First-principles data

PBEsol predicts that Ti5IrGa2 (I4/mmm) has a lowest zone-center optical phonon frequency (negative if imaginary) of 116.3 1/cm. PET-OMat-S (machine-learned potential) gives FeCoPt4 (P21/m) a lowest zone-center optical phonon frequency (negative if imaginary) of 58.82 1/cm. PBEsol predicts that In2GaSbN4 (Amm2) has a lowest zone-center optical phonon frequency (negative if imaginary) of 59.57 1/cm. PBEsol gives YGaCl6 (R-3) a lowest zone-center optical phonon frequency (negative if imaginary) of 82.92 1/cm, an average high-frequency dielectric constant of 3.866, a zero-frequency electronic refractive index (directional average) of 1.966 and an optical anisotropy Δn (n_e − n_o) of 0.039. PBEsol gives YAuO2 (P63/mmc) ([11-20] axis strained uniaxially by -3%) a lowest zone-center optical phonon frequency (negative if imaginary) of 25.38 1/cm, an average high-frequency dielectric constant of 5.803 and a zero-frequency electronic refractive index (directional average) of 2.409. PBEsol predicts that ZnMnSi (P4/nmm) (remark: not the ground state) has a lowest zone-center optical phonon frequency (negative if imaginary) of 114.3 1/cm. HSE06 gives MgSn2P2 (R-3m) a lowest zone-center optical phonon frequency (negative if imaginary) of 73.93 1/cm. r²SCAN gives MgIrLi2 (I4/mmm) a lowest zone-center optical phonon frequency (negative if imaginary) of 128.7 1/cm. PET-OMAD-S (machine-learned potential) predicts that AuZn3 (Pmm2) has a lowest zone-center optical phonon frequency (negative if imaginary) of 42.47 1/cm. SevenNet-l3i5 (machine-learned potential) predicts that Mn3Fe3Pt2Ni4 (P2/m) (remark: doubtful: it relaxed to a cell whose proportions differ from the given one's by over 8%) has a lowest zone-center optical phonon frequency (negative if imaginary) of 67.59 1/cm. MACE-MPA-0 (machine-learned potential) predicts that MoZrN2 (P-6m2) (remark: doubtful: it relaxed to a cell whose proportions differ from the given one's by over 8%) has a lowest zone-center optical phonon frequency (negative if imaginary) of -87.65 1/cm. AM05 gives MgAsF5 (Immm) a lowest zone-center optical phonon frequency (negative if imaginary) of -216.8 1/cm.